At the DFT-PBEsol level, 2H-TaS$_{2}$ shows a calculated bandgap of 0.0 eV.
At the PET-OMat-S (machine-learned potential) level, tetragonal ZrNbN$_{2}$ (P4/mmm) (biaxially strained by -3% in the (001) plane) shows a cell volume per atom of 11 Å3/atom.
At the PBE+D3(BJ) level, orthorhombic ordered MoS$_{1.5}$Se$_{0.5}$ (Imm2) (biaxially strained by -1.5% in the (001) plane) shows a ΔE vs. the undeformed cell of 4.237 meV per atom and a mean in-plane stress σ$_{∥}$ (positive = tensile) of -2.405 GPa.
At the PET-OMat-S (machine-learned potential) level, tetragonal ordered CuAl$_{0.5}$In$_{0.5}$Te$_{2}$ (I-4) shows a formation energy from the elements of -0.3 eV/atom.
At the MACE-MPA-0 (machine-learned potential) level, Cd4Be2S3Se3 (P3m1) shows a B$_{0}$ of 55 GPa.
According to DFT-r2SCAN, orthorhombic Co$_{7}$Ni (Pmm2) (biaxially strained by -0.75% in the (001) plane) has a cell volume per atom of 11 Å3/atom.
At the DFT-HSE06 level, a 2D sheet of ordered W$_{0.5}$Mo$_{0.5}$Se$_{2}$ (strained -1% along both in-plane axes) shows an ionization potential (IP) of 5.6 eV.
According to DFT-PBEsol, orthorhombic ordered Ga$_{0.5}$Al$_{0.5}$BN$_{2}$ (Amm2) has an average electron effective mass of 0.50 m0.